First-principles data

When the band of the Mo-O stretch of O bonded to Mo (one mode per cell) at the reacting site after the step MoO2Cl2 → MoO2Cl* + Cl* on bare AlN(10-10) (slab model with a cell area of 0.9 nm²) is calculated with r2SCAN+rVV10 (remark: not checked against measurements; the product may have lower forms), the infrared intensity per cell for polarization perpendicular to the surface is 0.9 km/mol.
When the reaction MoO2Cl2 → MoO2Cl* + Cl* at a full inhibitor layer of butylphosphonic acid (bound by BuPO3H2 + OH* → PC4H10O3* + H2O; 3.3 per nm²) on amorphous HfO₂ with 6.7 OH/nm² (10 Pa gas pressure, 1.19 nm² cell) is calculated with transition-state theory on ωB97M-V//r2SCAN+rVV10 (remark: not checked against measurements; an unconfirmed saddle; one patch of a glass that a learned potential made; with estimated vibrations), the log10[k(400 °C)/s⁻¹] for the adsorbed precursor state reacting is 8.0.
When the Ti_Al defect in monoclinic ordered Sc₀.₁₂₅Al₀.₈₇₅N (Cm) (ordered alloy, Wyckoff position 2a, coordinated by 4 N at an average distance of 1.91 Å) is calculated with HSE06, the r_min(Ti–N), charge state q = +1 is 1.88 angstrom, the Ti off-site displacement, q = +1 is 0.04 angstrom, the r_min(Ti–N), charge state q = 0 is 1.97 angstrom, the Ti off-site displacement, q = 0 is 0.15 angstrom, the r_min(Ti–N), charge state q = -1 is 2.01 angstrom and the Ti off-site displacement, q = -1 is 0.20 angstrom.
We ran B2GP-PLYP-D3(BJ)//ωB97X-D3(BJ) on gaseous Mo(CO)(PF3) (name: carbonyl(trifluorophosphine)molybdenum) (remark: the singlet is spin-contaminated, so the true gap may differ much; a ground state's spin is unsure) and found that its ΔE(triplet → singlet) excluding zero-point energy is 0.09 eV.
We ran ωB97M-V/SMD//B3LYP-D4 with no outer waters and a literature proton hydration energy on the aqueous half-reaction [Mn(NH3)2(H2O)4]³⁺ + e⁻ ⇌ [Mn(NH3)2(H2O)4]²⁺ (remark: this method missed its lab check; the method's mean absolute error on like measurements is 0.49 V) and found that its E° vs SHE is 1.93 V.
We ran r2SCAN on an O atom (bonded to 1 In and 3 Zn; to 2 In and 2 Zn without the defect; 2.40 Å from the defect) at an O vacancy holding one H (charge +1; as H on metal; the missing O was bonded to 1 In and 3 Zn; nearest metals In at 1.9 Å, Zn at 2.0 Å, Zn at 2.0 Å, Zn at 2.3 Å and Zn at 3.4 Å) in amorphous ternary oxide containing indium and zinc in a mole ratio of 1 to 3 (remark: such values missed their lab check; a learned potential made the glass; includes a lasting rearrangement of the glass) and found that its C_Q(¹⁷O) is -1.29 MHz and its ηQ is 0.27.
When aniline adsorbed on bare CoSi2(111), ending in a Si-Co-Si trilayer (0.91 intact molecules per nm²) is calculated with r2SCAN+rVV10, the net Bader charge of the adsorbate is 0.00 e and the ΔWF on adsorption is -1.22 eV.
We ran rev-vdW-DF2//r2SCAN+rVV10 on Hf(NEtMe)4 adsorbed on Si(100)-(2×1), with one OH and one H on each dimer, and every OH on the same side of the row (coverage 0.42 per nm², intact) (remark: not checked against measurements; at best metastable, as a reacted form is lower in r2SCAN+rVV10) and found that its Ead (negative values indicate attraction to the surface) is -0.94 eV.
We ran PBEsol on interstitial Al in Al2Ti (Cmmm) (with the a axis shorter than b) (remark: not checked against measurements) and found that its effective formation energy at 300 °C and exact stoichiometry is 3.91 eV.
We ran LAK + Boltzmann transport with a constant mean free path on cubic Mg₄Ir₇As₆ (Im3̄m) (DFT-r2SCAN optimised crystal structure) (remark: the same calculation in r2SCAN missed its lab check) and found that its ordinary RH at 295 K (low-field limit, negative if electron-like) is 5.51 ×10⁻¹⁰ m³/C.
When polar orthorhombic (Pca21) ZrO2 with Ge on 3.12% of the cation sites and uncompensated vacancies on 1.56% of the O sites (stress-free, one quasi-random Zr31GeO63 cell) is calculated with LDA (remark: not checked against measurements), the calculated VBM–CBM gap (counting any defect levels) is 2.48 eV.
We ran PBEsol on the band of the Ge-Cl stretch of Cl bonded to Ge (mixed with the motion of the slab's own bonds; 8 modes per cell) on Cl-terminated Ge(100)-(2×1) (one Cl per dimer atom) (slab model with a cell area of 1.3 nm²) and found that its mean internuclear distance r of the bonds taking part in the stretch is 2.153 angstrom.
When Hf₀.₅Zr₀.₅O₂ (polar orthorhombic, No. 29) doped with La on 12.5% of cation sites and F on 6.25% of anion sites (cell and ions relaxed to zero stress, single Hf₁₄Zr₁₄La₄O₆₀F₄ SQS cell) is calculated with LDA (remark: not checked against measurements), the calculated VBM–CBM gap (counting any defect levels) is 3.92 eV.
When H interstitial in amorphous In-Ga-Zn-O (In:Ga:Zn = 1:3:6) (mean value over the sites) is calculated with DD-PBE0 (remark: a learned potential made the glass; not checked against measurements), the smallest single-jump barrier for the proton to move to another O, charge +1 is 0.74 eV.
We ran r2SCAN on the Cd_Si defect in 3C-silicon carbide (remark: the spin is unsure; this charge state isn't settled) and found that its local magnetic moment on the Cd atom in charge state +1, within its PAW sphere is 0.21 μB.
We ran r2SCAN-D4//ωB97X-D3(BJ) on the gas-phase dissociative ionization e⁻ + IrO2F2 → IrO2F + F⁺ + 2 e⁻ (remark: not checked against measurements) and found that its thermodynamic threshold energy at 0 K is 20.06 eV.